Calculated properties

At the RPBE//rev-vdW-DF2 level, the reaction Ru(EtCp)(dmpd)* + O* → Ru(dmpd)* + cyclo[C(CH2CH3)CHCH(O)CHCH]* on Ru(10-11) (dmpd: 2,4-dimethylpentadienyl) (remark: this method puts whole depositions too far uphill) shows a ΔE_rxn (species adsorbed separately) of -1.32 eV.
According to r2SCAN+rVV10//rev-vdW-DF2, the reaction CF2C(O)CHC(CF3)O* → CF3C(O)CHC(CF)O* + F* on Al/Cu-terminated θ-CuAl2(101) (remark: not checked against measurements) has a ΔE_rxn (species adsorbed separately) of -2.35 eV.
According to optB88-vdW//rev-vdW-DF2, the reaction CHCCHO* → CHCCH* + O* on Rh(100) (remark: not checked against measurements) has a ΔE_rxn (species adsorbed separately) of 0.20 eV.
According to r2SCAN+rVV10//rev-vdW-DF2, the reaction SiH3CH3* → CH3* + SiH3* on Ni/Si-terminated NiSi(111) precovered with 1.9 (Cp) per nm² (1.54 nm² cell) (remark: not checked against measurements; an adsorbed state may be short-lived) has a ΔE_rxn (species adsorbed separately) of -1.38 eV.
At the rev-vdW-DF2 on r2SCAN+rVV10 geometries level, the reaction As-As + HCl → As-Cl + H-As of one molecule with one As-As bond in As2Se3 in non-crystalline form (single bond picked as typical, 2.52 Å, attacked As with Se/As neighbour counts 2/1, leaving As with Se/As counts 2/1, angles 93° and 106° to the bond) (remark: the same calculation in r2SCAN+rVV10 missed its lab check on reaction energies; a learned potential made the glass) shows an energy of reaction from the separated gas molecule and glass, negative when energetically favored of 0.10 eV.
According to r2SCAN+rVV10//rev-vdW-DF2, the reaction Ir(hfac)(CO)2* → Ir(hfac)(CO)* + CO* on Ir(100) (hfac: hexafluoroacetylacetonate) (remark: this method puts whole depositions too far uphill; a bond is so stretched that an adsorbate may be little more than its pieces) has a ΔE_rxn (species adsorbed separately) of -0.99 eV.
According to r2SCAN+rVV10//rev-vdW-DF2, the surface reaction SiH3F* → SiH2F* + H* over ZrSi2(021), Si-terminated, axes c < a < b (remark: not checked against measurements) has a ΔE_rxn (species adsorbed separately) of -1.33 eV.
According to optB88-vdW//rev-vdW-DF2, the reaction MoOCl* → MoO* + Cl* on Si-terminated Mo3Si(110) precovered with 14.8 Si per nm² (1.35 nm² cell) (remark: this method puts whole depositions too far uphill; an adsorbed state may be short-lived; the surface itself rearranges; the layer rearranges into a higher form than its reference, and a lower one may exist; the layer has a lower arrangement that the search missed) has a ΔE_rxn (species adsorbed separately) of -0.05 eV.
At the rev-vdW-DF2 level, the reaction SiH2F2* → SiH2F* + F* on Si/Ti-terminated Ti5Si3(0001) (remark: not checked against measurements; the program warned about an electronic state) shows a ΔE_rxn (species adsorbed separately) of -1.03 eV.
According to r2SCAN+rVV10, the reaction Y-O + H2 → Y-H + H-O of one molecule with one Y-O bond in amorphous Y2O3 (at one 2.29 Å bond picked as typical, with the attacked Y bonded to 6 O, and the leaving O to 4 Y at angles of 99°, 114° and 120° to the bond) (remark: this method missed its lab check on reaction energies; a learned potential made the glass; other bonds change too; the search is unsure in glasses with a metal; the molecule splits at another bond first; the attacked bond doesn't fully break) has an energy of reaction from the separated gas molecule and glass, negative when energetically favored of 1.03 eV.
At the optB88-vdW//rev-vdW-DF2 level, the CH3CH2OH* → CH2CH2OH* + H* step on Mo(110) with a PhCH3 precoverage of 1.1 nm⁻² (surface cell area 1.75 nm²) (remark: not checked against measurements) shows a ΔE_rxn (species adsorbed separately) of -0.46 eV.
At the r2SCAN+rVV10 level, the reaction Ti-O + NH3 → Ti-NH2 + H-O of one molecule with one Ti-O bond in TiSi2O6 in non-crystalline form (one bond chosen as representative, 1.93 Å long, coordination 5 O at the attacked Ti and 3 Ti at the leaving O, angles to the bond at that O 92° and 128°) (remark: this method missed its lab check on reaction energies; a learned potential made the glass; other bonds change too; the search is unsure in glasses with a metal) shows an energy of reaction from the separated gas molecule and glass, negative when energetically favored of 0.28 eV.
At the RPBE//rev-vdW-DF2 level, the reaction HfHCp(NH)Cl* → HfH(NH)Cl* + (Cp)* on Hf/N-terminated HfN(100) (remark: this method puts whole depositions too far uphill) shows a ΔE_rxn (species adsorbed separately) of 0.74 eV.
According to r2SCAN+rVV10//rev-vdW-DF2, the reaction NH* → H* + N* on Al/Co-terminated CoAl(110) precovered with 6.6 AlCl per nm² (surface cell area 0.91 nm²) (remark: not checked against measurements; the slab's lower magnetic state isn't used) has a ΔE_rxn (species adsorbed separately) of 0.09 eV.
According to optB88-vdW//rev-vdW-DF2, the elementary step SiH4(ads) → SiH3(ads) + H(ads) on CsCl-structured RuSi(110) terminated by both Ru and Si, at CO precoverage of 6.2 nm⁻² (surface cell area 0.97 nm²) (remark: not checked against measurements; it may split as it lands) has a ΔE_rxn (species adsorbed separately) of -0.28 eV.
According to r2SCAN on r2SCAN+rVV10 geometries, the reaction Nb-O + HBr → Nb-Br + H-O of one molecule with one Nb-O bond in amorphous Nb2O5 (at one 2.09 Å bond picked for a low transition state, with the attacked Nb bonded to 5 O, and the leaving O to 2 Nb at an angle of 127° to the bond) (remark: the same calculation in r2SCAN+rVV10 missed its lab check on reaction energies; a learned potential made the glass; other bonds change too; the search is unsure in glasses with a metal; the molecule falls apart with no barrier; the attacked bond doesn't fully break) has an energy of reaction from the separated gas molecule and glass, negative when energetically favored of -0.72 eV.
At the RPBE//r2SCAN+rVV10 level, the etch step (*Si)2SiF2 + Cl(g) → (*Si)SiClF2 + *Si• (Cl• breaking the Si-Si back bond; once the site has reacted with 1 F2) on Si(111), with one F on each top Si atom (1.15 nm² cell) (remark: not checked against measurements; an adsorbed atom starts beneath the surface; its electronic state is in doubt; without the halogen atom's spin-orbit coupling) shows a reaction energy relative to the separated reactants of -1.96 eV.
At the rev-vdW-DF2 level, SiH2Cl2* → SiHCl2* + H* on the Si-terminated tetragonal WSi2(112) surface with 4.8 CH3/nm² preadsorbed (surface cell area 1.24 nm²) (remark: not checked against measurements; the surface itself rearranges; the layer rearranges into a higher form than its reference, and a lower one may exist) shows a ΔE_rxn (species adsorbed separately) of -0.31 eV.
At the RPBE//rev-vdW-DF2 level, the reaction Ni(tmeda)(CH3)Cl* + H* → Ni(tmeda)Cl* + CH4* on Al-terminated NiAl(100) (tmeda: tetramethylethylenediamine) (remark: this method puts whole depositions too far uphill; a bond is so stretched that an adsorbate may be little more than its pieces) shows a ΔE_rxn (species adsorbed separately) of -0.66 eV.
At the r2SCAN+rVV10//rev-vdW-DF2 level, the bond-breaking step SiI2N(CH3)2* → N(CH3)2* + SiI2* on C54-TiSi2(131) (a < b < c) terminated in Si/Ti (remark: not checked against measurements; an adsorbate has partly split) shows a ΔE_rxn (species adsorbed separately) of 0.22 eV.
At the HSE06-D3(BJ)//r2SCAN+rVV10 level, the etch step (*Ge)GeF3 + HCl(g) → *GeH + GeClF3(g) (HCl breaking the last Ge-Ge back bond; once the site has reacted with 2 F2) on Ge(111) with a full layer of F, one on each top Ge atom (1.25 nm² surface cell) (remark: not checked against measurements; an adsorbed atom starts beneath the surface; other bonds change too) shows an E_rxn, isolated reactants to isolated products of 0.88 eV and an energy of the adsorbed products relative to the separated reactants, before desorption of 0.36 eV.
According to rev-vdW-DF2//r2SCAN+rVV10, the ligand transfer O* + PF5 → O-PF4* + F*, which hands F to a top Mg atom (originally bonded to 5 O) on MgO(100) at zero adsorbate coverage (1.41 nm² surface cell) (remark: not checked against measurements; a halogen has also taken the site of a surface O) has a best-site reaction energy, ΔE_r, with the separated reactants as the zero of energy of -2.32 eV.
According to RPBE//r2SCAN+rVV10, the reaction Al(CH3)3(g) + H* → Al(CH3)2* + CH4(g) (exchange with a surface group; the molecule's C atom bonds to the surface group's H atom, and the rest of the molecule stays on the surface) at a surface In atom on InN(0001):H (0.75 ML H coverage, 1.30 nm² surface cell) (remark: not checked against measurements; a carrier lies partly on the slab's underside; a structure isn't fully relaxed; its electronic state is in doubt; other bonds change too; the product isn't quite the equation's) has an energy of reaction between isolated reactants and isolated products of -0.93 eV and a desorption energy E_des (gaseous product) of -0.22 eV.
According to rev-vdW-DF2//r2SCAN+rVV10, the reaction CH3* + H* → CH4(g) (recombinative desorption) at the two atoms of one dimer (Ge-CH3 and Sn-H) on otherwise Cl-covered Ge(001)-2×1 (2.56 nm² cell) (remark: not checked against measurements; the surface rearranged as it relaxed) has a reaction energy to the separated products of 0.30 eV, an energy change of reaction up to the adsorbed products of 0.07 eV and a desorption energy E_des (gaseous product) of 0.23 eV.
At the RPBE//r2SCAN+rVV10 level, the etch step *TiF + *F → TiF2(g) (the Ti is an adatom, and takes F from the terrace) on Ti(0001) with 3.4 F per nm² on its terrace (1.19 nm² cell) (remark: not checked against measurements; its electronic state is in doubt; r2SCAN+rVV10's magnetism here may be an artefact) shows a ΔE to the adsorbed final state, prior to desorption of 0.19 eV and a reaction energy to the most stable adsorbed product state found of -0.05 eV.
At the rev-vdW-DF2//r2SCAN+rVV10 level, the etch step *NH2 + *NH → *N + NH3(g) (NH3 forming from NH2 and a neighbouring NH; once the site has reacted with 3 HBr) on TiN(100) at zero adsorbate coverage (1.16 nm² surface cell) (remark: not checked against measurements; the initial surface may have a lower form; the reference surface relaxed to a lower form) shows a reaction energy to the separated products of -0.03 eV.
At the RPBE//rev-vdW-DF2 level, the CHCHCCCH* fragmentation step giving C2H2* + CHCC* on a CoSi2(110) slab with an Co/Si mixed termination (remark: not checked against measurements; the surface itself rearranges) shows a ΔE_rxn (species adsorbed separately) of 0.23 eV.
At the RPBE//rev-vdW-DF2 level, cleavage of the Al(C2H5)–dmap bond of adsorbed Al(C2H5)(dmap) on the Al-terminated (10-11) surface of Ni2Al3 (dmap: 1-dimethylamino-2-propoxide) (remark: this method puts whole depositions too far uphill) shows a ΔE_rxn (species adsorbed separately) of -0.28 eV.
According to optB88-vdW//rev-vdW-DF2, the cleavage of one H atom from adsorbed CHC to form C2* and H* on the Sc/Si termination of ScSi(010) (axes chosen so that c < a < b) (remark: not checked against measurements) has a ΔE_rxn (species adsorbed separately) of -0.19 eV.
At the r2SCAN+rVV10 level, the reaction B-O + CH3OH → B-OCH3 + H-O of one molecule with one B-O bond in BPSG with an atomic ratio B:P:Si = 3:2:14 (modeled as Si28B6P4O75) (averaged over 3 representative bonds) (remark: this method missed its lab check on reaction energies; the glass is a bond-switching model; at some sites the attacked bond doesn't fully break; at some sites the energy may include a settling of the glass) shows an energy of reaction from the separated gas molecule and glass, negative when energetically favored of -0.08 eV.
At the HSE06-D3(BJ)//r2SCAN+rVV10 level, the reaction O-H* + O-InMe2* → (O)2InMe* + CH4 (later ligand exchange; following O-H* + InMe3 → O-InMe2* + CH4; the grafted In is bonded to one O and one OH of the surface) on hydroxylated monoclinic-phase HfO2(-111) at 2.3 terminal plus 2.3 bridging OH per nm² (1.31 nm² supercell) (remark: not checked against measurements) shows a reaction energy to the separated products of 0.69 eV, a reaction energy excluding product desorption of 0.43 eV and a desorption energy of the gaseous byproduct of 0.26 eV.
At the rev-vdW-DF2 on r2SCAN+rVV10 geometries level, the reaction Si-O + H2 → Si-H + H-O of one molecule with one Si-O bond in low-density amorphous SiO2 (one bond chosen as representative, 1.61 Å long, coordination 4 O at the attacked Si and 2 Si at the leaving O, angle at that O 146°) (remark: the same calculation in r2SCAN+rVV10 missed its lab check on reaction energies; the glass is a bond-switching model; the attacked bond doesn't fully break) shows an energy of reaction from the separated gas molecule and glass, negative when energetically favored of 1.69 eV.